At the LAK + Boltzmann transport with a constant relaxation time level, SrAg$_{2}$ intermetallic in Imma (crystal structure from r²SCAN, cell edges a, b, c in order of increasing length) (remark: the same calculation in r2SCAN missed its lab check on Hall coefficients for a constant mean free path) shows an ordinary Hall coefficient R$_{0}$ at 295 K in a weak field parallel to a (negative for electron-like carriers) of -4.39 ×10⁻¹⁰ m³/C, an ordinary Hall coefficient for B ∥ b and ω$_{cτ}$ ≪ 1 at 295 K (R$_{H}$ < 0 for electrons) of -3.77 ×10⁻¹⁰ m³/C, an initial slope dρ_H/dB of the ordinary Hall resistivity at 295 K for B ∥ c (negative if electron-like) of -1.92 ×10⁻¹⁰ m³/C and a direction-averaged ordinary low-field Hall coefficient R$_{H}$ at 295 K (negative for electrons) of -3.36 ×10⁻¹⁰ m³/C.
According to PBEsol + Boltzmann transport with a constant relaxation time, C16 Zr2Ni in I4/mcm (r2SCAN structure) (remark: the same calculation in r2SCAN missed its lab check on Hall coefficients for a constant mean free path; the mean Hall coefficient's sign depends on the scattering that is assumed) has an ordinary Hall coefficient R$_{0}$ at 295 K in a weak field parallel to a (negative for electron-like carriers) of 0.685 ×10⁻¹⁰ m³/C, an initial slope dρ_H/dB of the ordinary Hall resistivity at 295 K for B ∥ c (negative if electron-like) of -2.44 ×10⁻¹⁰ m³/C and a direction-averaged ordinary low-field Hall coefficient R$_{H}$ at 295 K (negative for electrons) of -0.358 ×10⁻¹⁰ m³/C.
According to LAK + Boltzmann transport with a constant mean free path, Lu2Ni12P7 in P-6 (r2SCAN structure) (remark: the same calculation in r2SCAN missed its lab check; a component's sign depends on the scattering that is assumed; so anisotropic that a polycrystal's value can lie far from the mean) has an ordinary Hall coefficient R$_{0}$ at 295 K in a weak field parallel to a (negative for electron-like carriers) of 0.142 ×10⁻¹⁰ m³/C, an initial slope dρ_H/dB of the ordinary Hall resistivity at 295 K for B ∥ c (negative if electron-like) of 12.7 ×10⁻¹⁰ m³/C and a direction-averaged ordinary low-field Hall coefficient R$_{H}$ at 295 K (negative for electrons) of 4.34 ×10⁻¹⁰ m³/C.
At the LAK + Boltzmann transport with a constant mean free path level, ScNiB$_{4}$ (scandium nickel boride) in Pbam (at the r2SCAN equilibrium geometry, lattice constants ordered c < a < b) (remark: the same calculation in r2SCAN missed its lab check; the mean Hall coefficient's sign depends on the scattering that is assumed; so anisotropic that a polycrystal's value can lie far from the mean) shows an ordinary Hall coefficient R$_{0}$ at 295 K in a weak field parallel to a (negative for electron-like carriers) of -3.21 ×10⁻¹⁰ m³/C, an ordinary Hall coefficient for B ∥ b and ω$_{cτ}$ ≪ 1 at 295 K (R$_{H}$ < 0 for electrons) of -3.71 ×10⁻¹⁰ m³/C, an initial slope dρ_H/dB of the ordinary Hall resistivity at 295 K for B ∥ c (negative if electron-like) of 5.70 ×10⁻¹⁰ m³/C and a direction-averaged ordinary low-field Hall coefficient R$_{H}$ at 295 K (negative for electrons) of -0.410 ×10⁻¹⁰ m³/C.